DFT results

We ran DFT-PBEsol on Al2 Lu1 O6 Y1 (P4/mmm, No. 123) and found that its lowest Γ-point phonon frequency excluding acoustic modes (imaginary reported as negative) is -116.3 cm^-1 and its average ε$_{∞}$ is 4.611.
We ran DFT-PBEsol on β-PdZn (P4/mmm, no. 123) (-0.8% uniaxial deformation along [001]) and found that its lowest Γ-point phonon frequency excluding acoustic modes (imaginary reported as negative) is 181.7 cm^-1.
When diantimony trisulfide (Pnma, no. 62) (+0.75% uniaxial deformation along [010]) is calculated with PBE+D3(BJ), the lowest Γ-point phonon frequency excluding acoustic modes (imaginary reported as negative) is 24.81 cm^-1.
We ran PET-OMat-S (machine-learned potential) on LaSbFe$_{2}$O$_{6}$ (R32, no. 155) and found that its lowest Γ-point phonon frequency excluding acoustic modes (imaginary reported as negative) is -156.5 cm^-1.
When zinc-blende mercury(II) selenide (+3% isotropic strain within the (001) plane) is calculated with DFT-r2SCAN, the lowest Γ-point phonon frequency excluding acoustic modes (imaginary reported as negative) is 103.6 cm^-1.
When TaNb4P5 (P-6m2) is calculated with PET-OMAD-S (machine-learned potential), the lowest Γ-point phonon frequency excluding acoustic modes (imaginary reported as negative) is 87.73 cm^-1.
We ran MACE-MPA-0 (machine-learned potential) on HfGe$_{2}$SiO$_{8}$ (C2, no. 5) and found that its lowest Γ-point phonon frequency excluding acoustic modes (imaginary reported as negative) is 50.11 cm^-1.
When NiAs-type nickel monotelluride (P6$_{3}$/mmc, no. 194) (-1.5% equibiaxial strain in (0001), other strain components zero) is calculated with DFT-PBEsol, the lowest Γ-point phonon frequency excluding acoustic modes (imaginary reported as negative) is 116.4 cm^-1.
We ran CHGNet 0.3.0+D3(BJ) (machine-learned potential) on half-Heusler ScAuSn (F-43m) (+1.5% uniaxial strain along [001]) and found that its lowest Γ-point phonon frequency excluding acoustic modes (imaginary reported as negative) is 98.33 cm^-1.
When ZrN (P63/mmc) (-1.5% biaxial strain in the (11-20) plane, other dimensions held) is calculated with DFT (LDA), the lowest Γ-point phonon frequency excluding acoustic modes (imaginary reported as negative) is 198.6 cm^-1.
We ran PET-OMat-S (machine-learned potential) on fluorite-type Al$_{2}$Cu (+1.5% isotropic strain within the (001) plane) and found that its lowest Γ-point phonon frequency excluding acoustic modes (imaginary reported as negative) is 247.3 cm^-1.
We ran DFT-PBEsol on potassium tetrafluorochlorate(III) (I4/mcm, no. 140) and found that its lowest Γ-point phonon frequency excluding acoustic modes (imaginary reported as negative) is 60.29 cm^-1, its average ε$_{∞}$ is 2.290, its long-wavelength index of refraction (isotropic average) is 1.513 and its refractive index difference n$_{e}$ − n$_{o}$ is 0.111.
When Pt$_{2}$ZnSn (F-43m, no. 216) is calculated with DFT-PBEsol, the lowest Γ-point phonon frequency excluding acoustic modes (imaginary reported as negative) is 92.89 cm^-1.
When FePdAgIn (F-43m, no. 216) is calculated with DFT-PBEsol, the lowest Γ-point phonon frequency excluding acoustic modes (imaginary reported as negative) is 113.9 cm^-1.
We ran PET-OMat-S (machine-learned potential) on Fe$_{2}$Pt$_{3}$Co$_{3}$ (P-4m2, no. 115) and found that its lowest Γ-point phonon frequency excluding acoustic modes (imaginary reported as negative) is 86.44 cm^-1.
When gallium orthoniobate (Pmc2$_{1}$, no. 26) is calculated with MACE-MPA-0 (machine-learned potential), the lowest Γ-point phonon frequency excluding acoustic modes (imaginary reported as negative) is -47.50 cm^-1.